solid Fe2(CO)6(S2) (molecular crystal, space group P-1, 2 formula units per primitive cell) was studied in PBE0-D4//rev-vdW-DF2 (remark: the same calculation in rev-vdW-DF2 missed its lab check on differences between like compounds; melting and decomposition are ignored; this method overstates metal-organics' vapor pressures, on average over tenfold), where its log10(p_vap/Pa) at -25 °C equals -1.5, its log10(p_vap/Pa) at 25 °C equals 1.5, its log10(p_vap/Pa) at 75 °C equals 3.6 and its temperature at which the vapour pressure of the solid reaches 1 Torr equals 311 K.